First-principles data

clean, 2×1-reconstructed (001) face of silicon, band of the antisymmetric deformation of SiH3 bonded to Ge (2 modes per cell) at the reacting site after the step SiH4(g) → SiH3* + H* (at neighbouring atoms of two dimers in one row (bare Ge and bare Ge)), 2.4 nm² cell | r2SCAN+rVV10 (remark: not checked against measurements; the product may have lower forms) | integrated IR absorption intensity per cell, polarised along the surface normal: 1.5 km/mol
(101) surface of α-cristobalite SiO2 with 4.9 Q³ silanols/nm², band of the bend of CH bonded to two C and Hf (the 4th highest in wavenumber of 5 such; 2 modes per cell) at the reacting site before the step O-Hf(C5H5)(OH)2* + H2O → O-Hf(OH)3* + CpH (earlier: HfCp(NMe2)3 binds at O-H and loses NMe2 as HNMe2, then H2O replaces the grafted group's NMe2 with OH, releasing HNMe2 (twice)), 1.6 nm² cell | r2SCAN+rVV10 (remark: not checked against measurements) | integrated IR absorption intensity per cell, polarised along the surface normal: 2.1 km/mol
β-Si3N4(0001) with 6.0 NH2 and 6.0 NH per nm², band of the symmetric N-H stretch of NH2 bonded to Hf (one mode per cell) at the reacting site before the step N-HfCl2(NH2)* + NH3 → N-HfCl(NH2)2* + HCl (earlier: HfCl4 binds at N-H and loses Cl as HCl, then NH3 replaces the grafted group's Cl with NH2, releasing HCl), 1.5 nm² cell | PBEsol (remark: not checked against measurements) | integrated IR absorption intensity per cell, polarised along the surface normal: 0.2 km/mol
hydroxylated m-HfO2(-111) with 2.3 terminal and 2.3 bridging OH groups per nm², band of the skeletal bend at N bonded to two C, Hf and Si (mixed with the skeletal bend at Si bonded to two C, N and O; Hf-O stretch of O bonded to Hf and Si; one mode per cell) at the reacting site after the step O-H* + SiMe2(NMe2)2 → O-SiMe2(NMe2)* + HNMe2, 1.3 nm² cell | r2SCAN+rVV10 (remark: not checked against measurements; the product may have lower forms) | integrated IR absorption intensity per cell, polarised along the surface normal: 0.0 km/mol
a-InGaZnO4 surface at a coverage of 6.9 OH/nm², band of the bend of OH bonded to Hf and In (the lower in wavenumber of 2 such; one mode per cell) at the reacting site after the step O-HfCl3* + H2O → O-HfCl2(OH)* + HCl (earlier: HfCl4 binds at O-H and loses Cl as HCl), 1.2 nm² cell | PBEsol (remark: not checked against measurements; one small patch, and a learned potential made the glass; other bonds also changed, which the equation doesn't show; the product may have lower forms; less sure, as it couples to atoms that were held; rough, from few k-points) | IR band intensity per simulation cell (sum over both field directions parallel to the surface): 110 km/mol
adsorbate-free α-Al2O3(0001), band of the rock of CH3 bonded to Si (the highest in wavenumber of 4 such; 3 modes per cell) at the reacting site after the step SiMe3Cl → SiMe3* + Cl*, 1.4 nm² cell | rev-vdW-DF2 (remark: not checked against measurements; other bonds also changed, which the equation doesn't show; the product may have lower forms) | integrated IR absorption intensity per cell, polarised along the surface normal: 49 km/mol
Mo(110) with no preadsorbed species, band of the symmetric Mo-C stretch of CH bonded to two C and two Mo (mixed with the Mo-C stretch of CH bonded to two C and Mo; skeletal bend at CH bonded to two C and two Mo; one mode per cell) at the reacting site before the step C5H5* → C5H4* + H* (earlier: Cp is adsorbed alone), 1.1 nm² cell | PBEsol (remark: not checked against measurements) | integrated IR absorption intensity per cell, polarised along the surface normal: 0.2 km/mol